First-principles data

When the reaction O-H* + GaCl3 → O-GaCl2* + HCl at a full inhibitor layer of (dimethylamino)trimethylsilane (bound by SiMe3(NMe2) + H* → SiC3H9* + C2H7N; 2.8 per nm²), less one molecule per cell, on amorphous SiO2 with 4.1 OH per 100 Å² of surface (1.45 nm² supercell, gas pressure 10 Pa) is calculated with transition-state theory on HSE06-D3(BJ)//r2SCAN+rVV10 (remark: not checked against measurements; one patch of a glass that a learned potential made; the slab has a lower form; with estimated vibrations), the Arrhenius activation energy at 250 °C, relative to the adsorbed state is 0.93 eV, the common logarithm of the forward reaction rate coefficient (per second, from the adsorbed state) at 250 °C is 4.2, the log10(k_−1/s⁻¹) for the reverse step at 250 °C is 8.9, the Ea for desorption of the gaseous product (Arrhenius, 250 °C) is 0.39 eV, the log10[k_des(product) (s⁻¹)] at 250 °C is 11.8 and the base-10 logarithm of the reactive sticking coefficient, 250 °C is -2.8.
When the reaction Mo(CO)6 → Mo(CO)5* + CO* on H-terminated Co(0001) with one H atom in every fcc hollow (0.84 nm² supercell, gas pressure 10 Pa) is calculated with transition-state theory on r2SCAN+rVV10 (remark: this method missed its lab check on sticking probabilities; another reaction may be faster), the Arrhenius activation energy at 250 °C, relative to the adsorbed state is 1.16 eV, the log10 A (s⁻¹), reaction from the adsorbed state, 250 °C is 12.0, the common logarithm of the forward reaction rate coefficient (per second, from the adsorbed state) at 250 °C is 0.9, the log10(k_−1/s⁻¹) for the reverse step at 250 °C is 4.0 and the log10 of the gross forward rate per site in s⁻¹ at 250 °C, not corrected for the reverse reaction is -8.0.
We ran transition-state theory on optB88-vdW//r2SCAN+rVV10 on the reaction [C4H9S]* + Ru(EtCp)2 → EtCp* + [C4H9S]Ru(EtCp) (Ru(EtCp)2 = bis(ethylcyclopentadienyl)ruthenium) at a full inhibitor layer of butanethiol (bound by BuSH + OH* → C4H9S* + H2O; 3.8 per nm²), less one molecule per cell, on disordered RuO2 adlayer on Ru(0001) with surface OH coverage of 3.8 per nm² (model of native RuOx on Ru) (1.57 nm² supercell, gas pressure 10 Pa) (remark: not checked against measurements; from a constrained structure, not a true saddle; its electronic state is in doubt; one patch of a glass that a learned potential made; the reference layer relaxed to a lower form; with estimated vibrations) and found that its Arrhenius activation energy at 250 °C, relative to the adsorbed state is 2.77 eV, its common logarithm of the forward reaction rate coefficient (per second, from the adsorbed state) at 250 °C is -13.2 and its base-10 logarithm of the reactive sticking coefficient, 250 °C is -29.8.
We ran transition-state theory on optB88-vdW//r2SCAN+rVV10 on the reaction HfCl4 → HfCl3* + Cl* at a full inhibitor layer of butanethiol (bound by BuSH → C4H9S* + ½ H2; 5.7 per nm²), less one molecule per cell, on Ru(0001) with a (2×2) overlayer of 0.25 ML O in hcp hollow sites (1.76 nm² supercell, gas pressure 10 Pa) (remark: not checked against measurements; from a constrained structure, not a true saddle; the inhibitors move aside, over an unknown barrier; the reference layer relaxed to a lower form; the top may be a constrained point on the way into the layer; with estimated vibrations) and found that its Arrhenius activation energy at 250 °C, relative to the adsorbed state is 0.87 eV, its common logarithm of the forward reaction rate coefficient (per second, from the adsorbed state) at 250 °C is 3.7, its log10(k_−1/s⁻¹) for the reverse step at 250 °C is 5.1 and its log10 of the gross forward rate per site in s⁻¹ at 250 °C, not corrected for the reverse reaction is -4.8.
When the reaction Ru(EtCp)2 → C14H17Ru* + H* (by C-H scission; Ru(EtCp)2 = bis(ethylcyclopentadienyl)ruthenium) on clean (111) surface of rhodium (0.99 nm² supercell, gas pressure 10 Pa) is calculated with transition-state theory on rev-vdW-DF2//r2SCAN+rVV10 (remark: this method missed its lab check on sticking probabilities; a higher saddle may lie on the way; crowded by its periodic images; its electronic state is in doubt; r2SCAN+rVV10's magnetism here may be an artefact; the adsorbed molecule has a nearly broken bond; with estimated vibrations), the Arrhenius activation energy at 250 °C, relative to the adsorbed state is 0.76 eV and the common logarithm of the forward reaction rate coefficient (per second, from the adsorbed state) at 250 °C is 5.9.
We ran transition-state theory on optB88-vdW//r2SCAN+rVV10 on the reaction O-H* + MoO2Cl2 → O-MoO2Cl* + HCl at a full inhibitor layer of (dimethylamino)trimethylsilane (bound by SiMe3(NMe2) + H* → SiC3H9* + C2H7N; 3.1 per nm²), less one molecule per cell, on hydroxylated monoclinic HfO2(-111), with 2.3 terminal OH and 2.3 bridging OH per nm² (1.31 nm² cell, gas at 10 Pa) (remark: not checked against measurements; a lower path may exist; from a constrained structure, not a true saddle; the reference layer relaxed to a lower form; the top may be a constrained point on the way into the layer; with estimated vibrations) and found that its Arrhenius activation energy at 400 °C, relative to the adsorbed state is 1.53 eV, its common logarithm of the forward reaction rate coefficient (per second, from the adsorbed state) at 400 °C is 1.3, its log10(k_−1/s⁻¹) for the reverse step at 400 °C is 6.9 and its base-10 logarithm of the reactive sticking coefficient, 400 °C is -3.5.
We ran transition-state theory on HSE06-D3(BJ)//r2SCAN+rVV10 on the reaction Ru(dmbd)(CO)2* + H2 → RuH(dmbd)(CO)2* + H* (with that H on an atom that held the fragment) on amorphous MoO3 with 4.1 OH per nm² (a model of molybdenum's native oxide), carrying the product of Ru(dmbd)(CO)3 → Ru(dmbd)(CO)2* + CO (1.46 nm² supercell, gas pressure 10 Pa) (remark: not checked against measurements; from a constrained structure, not a true saddle; its electronic state is in doubt; one patch of a glass that a learned potential made; the adsorbed and transition states count from slightly different forms of the surface; the precursor's own reaction is doubtful; the reference surface relaxed to a lower form; with estimated vibrations) and found that its Arrhenius activation energy at 250 °C, relative to the adsorbed state is 0.83 eV and its common logarithm of the forward reaction rate coefficient (per second, from the adsorbed state) at 250 °C is 5.5.
We ran transition-state theory on rev-vdW-DF2//r2SCAN+rVV10 on the reaction O-H* + MoCl5 → O-MoCl4* + HCl at a full inhibitor layer of trimethoxy(propyl)silane (bound by Si(nPr)(OMe)3 + H* → SiC5H13O2* + CH4O; 2.0 per nm²), less one molecule per cell, on amorphous WO3 with 4.1 OH per nm² (a model of tungsten's native oxide) (1.46 nm² cell, gas at 10 Pa) (remark: not checked against measurements; from a constrained structure, not a true saddle; one patch of a glass that a learned potential made; with estimated vibrations) and found that its Arrhenius activation energy at 400 °C, relative to the adsorbed state is 0.96 eV, its common logarithm of the forward reaction rate coefficient (per second, from the adsorbed state) at 400 °C is 6.0 and its base-10 logarithm of the reactive sticking coefficient, 400 °C is -5.6.